aqueous complexation reaction [Fe(H2O)6]³⁺ + C4H4O4²⁻ = [Fe(C4H5O4)(OH)(H2O)4]⁺ + H2O, ligand, in any protonation state: succinate
functional: LC-ωPBE-D3(BJ)/SMD//B3LYP-D4 with no outer waters
remark: the same calculation in ωB97M-V/SMD missed its lab check; the method's mean absolute error on like measurements is 8.8 log units
log10 of the binding constant at 25 °C: 27.6